First-principles data

r²SCAN+rVV10+SOC predicts that a vanadium-for-Nb substitution in niobium diarsenide (NbAs2) [C2/m] (site fraction 1/16) (remark: doubtful: it includes the strain energy of another functional's geometry) has a substitution energy of 0.72 eV.

DFT (r2SCAN) gives an As-for-Te substitution (site 3 of 4) in ordered Mg0.2Cd0.8Se0.2Te0.8 [Cm] (site fraction 1/12) a substitution energy of 1.99 eV.

r²SCAN+D3(BJ) gives a Cl-for-S substitution in ordered WS0.5Se0.5Te [P3m1] (site fraction 1/4) a substitution energy of 1.37 eV.

r²SCAN+rVV10 gives an As-for-S substitution (site 6 of 8) in Hf2S8TaZr [Cm] (site fraction 1/16) a substitution energy of 1.91 eV.

PBEsol+D3(BJ) predicts that a Ca-for-Sr substitution in H3NO6Sr2 [P-62m] (site fraction 1/4) (remark: doubtful: it includes the strain energy of another functional's geometry) has a substitution energy of 0.12 eV.

HSE06+D3(BJ) predicts that an I-for-Te substitution in Sb2Se2Te [R-3m] (site fraction 1/7) (remark: doubtful: it includes the strain energy of another functional's geometry) has a substitution energy of 0.13 eV.

hybrid DFT (HSE06) gives a Pb-for-Ta substitution in MoNb2P5Ta2 [P-6m2] (site fraction 1/6) (remark: doubtful: it includes the strain energy of another functional's geometry) a substitution energy of 6.00 eV.

hybrid DFT (HSE06) gives a Se-for-S substitution (site 6 of 6) in MgPb3S6Sn2 [P3m1] (site fraction 1/18) (remark: doubtful: the cells may differ in a second way, such as a distortion that only some of them made, so their differences needn't come from the stated change) a substitution energy of -0.19 eV.

MS0 predicts that a Sn-for-Ga substitution (site 3 of 3) in ordered In0.125Ga0.5Al0.375P [Pm] (site fraction 1/8) (remark: doubtful: it includes the strain energy of another functional's geometry) has a substitution energy of 2.00 eV.

r²SCAN+SOC predicts that Pb substituting for Bi in Pd6ZnBi [P4/mmm] (1 in 4) (remark: doubtful: it includes the strain energy of another functional's geometry) has a substitution energy of -0.13 eV.

hybrid DFT (HSE06) predicts that Zn substituting for Cu in Cu2HgGeS2Te2 [Fmm2] (1 in 8) has a substitution energy of 0.04 eV.

rev-vdW-DF2 predicts that an Ag-for-Pd substitution (6-fold site) in AlLuPd [P31m] (site fraction 1/9) (remark: doubtful: it includes the strain energy of another functional's geometry) has a substitution energy of 1.65 eV.